r2SCAN meta-GGA predicts that Cs2AgAsI6 (Fm-3m) has an atomic volume of 41 A^3/atom.

HSE06 hybrid DFT predicts that Pb2ZnF6 (Cmce) has a calculated minimum direct band gap of 6.13 eV, a calculated density of 7.84 g/cc and a decomposition energy (negative if stable) of 27 meV per atom.

HSE06 hybrid DFT gives CaW2O7 (R-3m) a total magnetic moment per atom of 0.0 μB/atom.

r2SCAN+rVV10 gives Na3GdCl6 (R-3) a calculated density of 2.78 g/cc, a decomposition energy (negative if stable) of 24 meV per atom and a cohesive energy per atom of 3.90 eV per atom.

HSE06 hybrid DFT predicts that K3Ag2Au7Se6 (C2/m) has a calculated minimum direct band gap of 2.44 eV and a calculated density of 6.26 g/cc.

r2SCAN+rVV10 predicts that ThHfO4 (I41/a) has a calculated density of 9.88 g/cc, a decomposition energy (negative if stable) of 79 meV per atom and a cohesive energy per atom of 8.06 eV per atom.

r2SCAN+rVV10 gives CsBe4As3 (P4/mmm) an atomic volume of 19 A^3/atom.

r2SCAN meta-GGA predicts that BaPtBi (P-6m2) has an atomic volume of 31 A^3/atom.

r2SCAN meta-GGA gives Lu2HgS4 (Fd-3m) a bulk modulus B of 70 GPa.

r2SCAN meta-GGA gives LiNbO3 (I4mm) a calculated density of 3.39 g/cc and a cohesive energy per atom of 6.04 eV per atom. Measurements on LiNbO3 (ilmenite, R3c) find a density of 4.628 g/cm³ (single crystal).

r2SCAN meta-GGA gives BaHg3Tl (I-4m2) an enthalpy of formation of -0.4 eV per atom.

r2SCAN meta-GGA predicts that Ta6CN2 (P-31m) has a calculated energy gap of 0.0 eV.